DFT results

* Mg₂Rh (Pnma, orthorhombic): DFT (r2SCAN) width of the hyperbolic range of photon energy 0.00 eV, chroma C* 7, lightness L* 78, redness a* 4, yellowness b* 6, least plasma energy over polarisations 4.22 eV
* IrPS (Pmn2₁, orthorhombic): DFT (r2SCAN) volume 15.6 Å³ per atom
* CdInCl3 (R3m): DFT (r2SCAN) electronic permittivity by r2SCAN 3.85
* KScTe2 (R-3m): PBEsol, of the electrons alone, at long wavelengths refractive index 2.922, birefringence 0.761
* Cs2HgO2 (I4/mmm): G0W0 with spin-orbit coupling computed band gap 4.10 eV
* ReCuAl (P4/nmm, tetragonal): r²SCAN+rVV10 net magnetic moment 0.00 μB per atom
* LuTaO4 (P21): r²SCAN, of the electrons alone, at long wavelengths refractive index 2.204, birefringence 0.122
* Hg₂(CN)Cl (P4mm, tetragonal): hybrid DFT (HSE06) computed least direct gap 1.94 eV
* Li₅PaO₅ (C2/m, monoclinic): DFT (r2SCAN) mean electron effective mass 3.31 electron masses
* Li₃NiSi (R3m, rhombohedral): DFT (PBEsol) resistivity at 300 K 11.4 μΩ cm
* PbFCl-type BaHCl: r²SCAN+D3 computed band gap 3.73 eV
* SrBi₂Ta₂O₉ (I4/mmm, tetragonal): DFT (r2SCAN) mean electron effective mass 0.50 electron masses